Calculated properties

DFT (PBE) run on rhombohedral WSnLi₂Se₆ in R3, No. 146 (remark: doubtful: it includes the strain energy of another functional's geometry) finished: formation energy = -0.5 eV/atom